According to GGA-PBE, MgO (magnesium oxide) (uniaxial [111] strain of -1.5%) has a mean electron effective mass of 0.34 m_e.
According to GGA-PBEsol, Al2LaO6Y [P-3m1] has a mean electron effective mass of 0.39 m_e.
According to r²SCAN, S5SnW [C2] has a mean electron effective mass of 0.28 m_e.
According to GGA-PBEsol, SiO2 (silica) [P1] has a mean electron effective mass of 0.58 m_e. In the lab, SiO2 (amorphous) shows an electron mass of 0.5 m_e (film, tunnelling effective mass, thermally grown thin oxide, Fowler-Nordheim tunnelling).
At the AM05 level, ordered ZnSe0.5Te0.5 [P3m1] shows a mean electron effective mass of 0.11 m_e.
At the r²SCAN level, ordered Hg0.5Zn0.5S0.75Se0.25 [P3m1] shows a mean electron effective mass of 0.08 m_e.
At the GGA-PBE level, CsLiOS [P3m1] (at the lattice parameters of RbLiSO) shows a mean electron effective mass of 0.71 m_e.
At the LDA level, ordered SnZr0.5Ti0.5O3 [P4mm] shows a mean electron effective mass of 0.87 m_e.
At the r²SCAN+D3(BJ)-ATM level, ordered ZnS0.6Se0.4 [R3m] shows a mean electron effective mass of 0.17 m_e.
According to GGA-PBE, Sn3GeSi2N8 [Pm] has a mean electron effective mass of 0.22 m_e.
According to GGA-PBEsol, Cu2AlGaO4 [P-31m] has a mean electron effective mass of 0.57 m_e.
At the rev-vdW-DF2 level, WMo3S3Se5 [P3m1] (+2.4% biaxial strain in the (0001) plane) (remark: doubtful: the gap is so narrow that the bands may be inverted) shows a mean electron effective mass of 0.78 m_e.